Calculated properties

PBEsol predicts that LiLaOSe (P4/nmm) has a θ_D from the mean sound velocity of 337.9 K.

HSE06 gives NbTa5 (Cmmm) a θ_D from the mean sound velocity of 251.8 K.

vdW-DF2 gives ZnRh2Nb (P4/mmm) a θ_D from the mean sound velocity of 282.4 K.

PBEsol predicts that In4Rh3 (Cmmm) has a θ_D from the mean sound velocity of 302.9 K.

r²SCAN gives In5Au2Sr (C2/m) a θ_D from the mean sound velocity of 175.9 K.

PBEsol gives yttrium hafnate (C2/m) a θ_D from the mean sound velocity of 297.1 K.

HSE06 gives Cu2TlKCl4 (I222) (remark: doubtful) a θ_D from the mean sound velocity of 131.7 K.

vdW-DF3-opt2 predicts that MgCa2Se3 (P-3m1) has a θ_D from the mean sound velocity of 342.4 K.

PBEsol gives PtFrCl6 (R-3m) a θ_D from the mean sound velocity of 85.19 K.

PBEsol predicts that In4NP2As (R3m) has a θ_D from the mean sound velocity of 265.0 K.

PBEsol gives Y2S2Te (P-3m1) a θ_D from the mean sound velocity of 259.0 K.

r²SCAN gives ScIn2YO6 (P1) a θ_D from the mean sound velocity of 465.2 K.

MACE-MPA-0+D3(BJ) (machine-learned potential) predicts that CaCsBr2Cl (Cmmm) has a θ_D from the mean sound velocity of 181.3 K.

PBEsol gives VRh2Ga (P4/mmm) a θ_D from the mean sound velocity of 456.4 K.

Stillinger-Weber (force field) predicts that Zn5S2Te3 (Imm2) has a θ_D from the mean sound velocity of 282.5 K.

PBEsol predicts that TaSi4GeC4 (Cm) has a θ_D from the mean sound velocity of 561.1 K.

LDA predicts that sodium azide (I4/mcm) has a θ_D from the mean sound velocity of 472.0 K.

r²SCAN gives TaMo2W (P4/mmm) a θ_D from the mean sound velocity of 382.7 K.

HSE12s predicts that K2LiIrCl6 (I4/m) has a θ_D from the mean sound velocity of 195.2 K.

HSE06 gives SnIn2GeS4 (P2/m) a θ_D from the mean sound velocity of 257.0 K.

MACE-MPA-0 (machine-learned potential) gives cadmium metagermanate (R-3c) a θ_D from the mean sound velocity of 499.3 K.

HSE06 predicts that Ba4CaO5 (I4/m) has a θ_D from the mean sound velocity of 327.0 K.

PBEsol predicts that TaPt (P4/mmm) has a θ_D from the mean sound velocity of 340.5 K.

PBEsol predicts that SnNi2In (P4/mmm) has a θ_D from the mean sound velocity of 255.1 K.